Computed values

crystal & space group & method & result \\
\hline
YbAgSb (ytterbium silver antimonide) & Pnma & r2SCAN meta-GGA & 5d-projected local density of states at the Fermi level per eV per ytterbium atom 0.087; 4f-projected local density of states at the Fermi level per eV per ytterbium atom 0.75; 4d-projected local density of states at the Fermi level per eV per silver atom 0.009; 5s-projected local density of states at the Fermi level per eV per antimony atom 0.003; 5p-projected local density of states at the Fermi level per eV per antimony atom 0.046 \\
Mo$_2$CrSi (molybdenum chromium silicide) & P4$_2$/mmc & r2SCAN meta-GGA & 4d-projected local density of states at the Fermi level per eV per molybdenum atom 0.51; 3d-projected local density of states at the Fermi level per eV per chromium atom 0.61; 3p-projected local density of states at the Fermi level per eV per silicon atom 0.13 \\
CoMn$_2$S$_4$ (cobalt manganese sulfide) & Fd-3m & r2SCAN meta-GGA & 3d-projected local density of states at the Fermi level per eV per cobalt atom 0.79; 3d-projected local density of states at the Fermi level per eV per manganese atom 0.27; 3p-projected local density of states at the Fermi level per eV per sulfur atom 0.22 \\
VCoP (vanadium cobalt phosphide) & P2$_1$/m & r2SCAN meta-GGA & 3d-projected local density of states at the Fermi level per eV per vanadium atom 0.20; 3d-projected local density of states at the Fermi level per eV per cobalt atom 0.13; 3p-projected local density of states at the Fermi level per eV per phosphorus atom 0.019 \\
PtAg$_6$Au$_8$ intermetallic & R-3 & r2SCAN meta-GGA & 5d-projected local density of states at the Fermi level per eV per platinum atom 0.39; 4d-projected local density of states at the Fermi level per eV per silver atom 0.047; 5d-projected local density of states at the Fermi level per eV per gold atom 0.082 \\
Ba$_7$InB$_6$O$_{18}$ & R-3 & r2SCAN meta-GGA & 5d-projected local density of states at the Fermi level per eV per barium atom 0.045; 5s-projected local density of states at the Fermi level per eV per indium atom 0.005; 5p-projected local density of states at the Fermi level per eV per indium atom 0.010; 2p-projected local density of states at the Fermi level per eV per boron atom 0.003; 2p-projected local density of states at the Fermi level per eV per oxygen atom 0.64 \\
Hf$_7$Sb$_2$As$_2$ & Imm2 & r2SCAN meta-GGA & 5d-projected local density of states at the Fermi level per eV per hafnium atom 0.85; 5s-projected local density of states at the Fermi level per eV per antimony atom 0.011; 5p-projected local density of states at the Fermi level per eV per antimony atom 0.12; 4s-projected local density of states at the Fermi level per eV per arsenic atom 0.010; 4p-projected local density of states at the Fermi level per eV per arsenic atom 0.10 \\
ScHfTi2As2 & I4mm & r2SCAN meta-GGA & 3d-projected local density of states at the Fermi level per eV per scandium atom 0.35; 5d-projected local density of states at the Fermi level per eV per hafnium atom 0.57; 3d-projected local density of states at the Fermi level per eV per titanium atom 0.67; 4s-projected local density of states at the Fermi level per eV per arsenic atom 0.004; 4p-projected local density of states at the Fermi level per eV per arsenic atom 0.042 \\
Sr$_2$AlTe$_4$ (strontium aluminum telluride) & P2$_1$/m & r2SCAN+rVV10 & 4d-projected local density of states at the Fermi level per eV per strontium atom 0.011; 3p-projected local density of states at the Fermi level per eV per aluminum atom 0.014; 5s-projected local density of states at the Fermi level per eV per tellurium atom 0.005; 5p-projected local density of states at the Fermi level per eV per tellurium atom 0.088 \\
IrZnIn$_2$ intermetallic & P6$_3$/mmc & r2SCAN meta-GGA & 5d-projected local density of states at the Fermi level per eV per iridium atom 0.29; 3d-projected local density of states at the Fermi level per eV per zinc atom 0.010; 5s-projected local density of states at the Fermi level per eV per indium atom 0.027; 5p-projected local density of states at the Fermi level per eV per indium atom 0.18 \\
RbLiMn$_2$I$_8$ (rubidium lithium manganese iodide) & P-3 & r2SCAN+U+rVV10 & 3d-projected local density of states at the Fermi level per eV per manganese atom 0.23; 5p-projected local density of states at the Fermi level per eV per iodine atom 0.84 \\
LuNiPb intermetallic & P-62m & r2SCAN meta-GGA & 5d-projected local density of states at the Fermi level per eV per lutetium atom 0.34; 4f-projected local density of states at the Fermi level per eV per lutetium atom 0.001; 3d-projected local density of states at the Fermi level per eV per nickel atom 0.30; 6s-projected local density of states at the Fermi level per eV per lead atom 0.025; 6p-projected local density of states at the Fermi level per eV per lead atom 0.22 \\
La$_2$CoNi$_3$Si$_4$ (lanthanum cobalt nickel silicide) & P-4m2 & r2SCAN meta-GGA & 5d-projected local density of states at the Fermi level per eV per lanthanum atom 0.64; 4f-projected local density of states at the Fermi level per eV per lanthanum atom 0.070; 3d-projected local density of states at the Fermi level per eV per cobalt atom 0.53; 3d-projected local density of states at the Fermi level per eV per nickel atom 0.61; 3p-projected local density of states at the Fermi level per eV per silicon atom 0.33 \\
Hf$_3$V$_8$Sn intermetallic & P3m1 & r2SCAN meta-GGA & 5d-projected local density of states at the Fermi level per eV per hafnium atom 0.87; 3d-projected local density of states at the Fermi level per eV per vanadium atom 0.98; 5s-projected local density of states at the Fermi level per eV per tin atom 0.023; 5p-projected local density of states at the Fermi level per eV per tin atom 0.16 \\
Pd$_2$Ag$_3$ intermetallic & P4/mmm & r2SCAN meta-GGA & 4d-projected local density of states at the Fermi level per eV per palladium atom 0.20; 4d-projected local density of states at the Fermi level per eV per silver atom 0.044 \\
Cr2CoRu & Pmmm & r2SCAN meta-GGA & 3d-projected local density of states at the Fermi level per eV per chromium atom 1.10; 3d-projected local density of states at the Fermi level per eV per cobalt atom 0.86; 4d-projected local density of states at the Fermi level per eV per ruthenium atom 1.59 \\